TiWO5 (Amm2), -1.5% biaxial strain in the (010) plane by LDA => lattice constant a 3.686 Å, lattice constant c 12.36 Å
orthorhombic CuF₆Li₃ (Pna2₁) by PBE => lattice constant a 9.723 Å, lattice constant b 8.453 Å, lattice constant c 5.019 Å, density 3.194 g/cm³, mean distance to the nearest neighbour 1.920 Å, shortest distance from Cu to another atom 1.912 Å
orthorhombic CsF₇RbV (Pmmn) by PBE+U => lattice constant a 5.938 Å, lattice constant b 6.113 Å, lattice constant c 10.80 Å
Na3LiZn2S4 (Imm2), at 20 GPa by PBEsol => lattice constant a 3.594 Å, lattice constant b 7.745 Å, lattice constant c 10.40 Å, density 3.843 g/cm³, mean distance to the nearest neighbour 2.295 Å, shortest distance from Na to its first shell of neighbours 2.400 Å
orthorhombic B₄NiTm₃ (Immm) by PBE => lattice constant a 3.813 Å, lattice constant b 4.820 Å, lattice constant c 12.97 Å
Li2ThN2 (P-3), at 6 GPa by r²SCAN => lattice constant a 6.323 Å, lattice constant c 5.390 Å, density 7.314 g/cm³, mean distance to the nearest neighbour 2.060 Å; vs experimental value: Li2ThN2 (P-3) at ambient pressure: a = 6.388 Å, density = 6.98 g/cm³ (X-ray density)
Fe7Co5Ni2 (P2/m), +2% biaxial strain in the (001) plane by PBEsol => lattice constant a 6.499 Å, lattice constant b 2.853 Å, lattice constant c 8.462 Å, density 8.531 g/cm³, mean distance to the nearest neighbour 2.419 Å, shortest distance from Co to its first shell of neighbours 2.391 Å
hexagonal Co₁₂P₇Zr₂ (P6̄) by PBE => lattice constant a 8.906 Å, lattice constant c 3.548 Å
Ga2PAs (Pmn21), -1% biaxial strain in the (001) plane by r²SCAN => lattice constant a 3.894 Å, lattice constant b 7.785 Å, lattice constant c 5.596 Å, density 4.804 g/cm³, mean distance to the nearest neighbour 2.372 Å, shortest distance from Ga to its first shell of neighbours 2.352 Å
rhombohedral Bi₂Fe₂O₇Sr (R32) by PBE+U => lattice constant a 5.648 Å, lattice constant c 24.16 Å
Ag3IBr2 (P-3m1) by PBE => lattice constant a 4.225 Å, lattice constant c 10.22 Å, density 6.412 g/cm³, mean distance to the nearest neighbour 2.960 Å
Tl2Co2Si2O7 (Ama2) by PBE+U => lattice constant a 14.14 Å, lattice constant b 10.23 Å, lattice constant c 5.332 Å
orthorhombic BBaMnPd₃ (Pnma) by PBE => lattice constant a 6.090 Å, lattice constant b 5.995 Å, lattice constant c 11.92 Å
rhombohedral CdHgSTe (R3m) by PBE => lattice constant a 4.463 Å, lattice constant c 21.85 Å, density 6.247 g/cm³, mean distance to the nearest neighbour 2.648 Å, shortest distance from S to its first shell of neighbours 2.547 Å, longest distance from S to its first shell of neighbours 2.687 Å
trigonal Au₅CuSn₆ (P3̄m1), -1.6% biaxial strain in the (0001) plane by r²SCAN => lattice constant a 4.256 Å, lattice constant c 16.64 Å, density 11.20 g/cm³, mean distance to the nearest neighbour 2.762 Å, shortest distance from Au to its first shell of neighbours 2.608 Å, longest distance from Au to its first shell of neighbours 2.857 Å
monoclinic Cr₄O₁₁Ru₂ (C2/m) by PBE+U => lattice constant a 14.06 Å, lattice constant b 3.737 Å, lattice constant c 8.718 Å, β of the conventional cell 125.4 °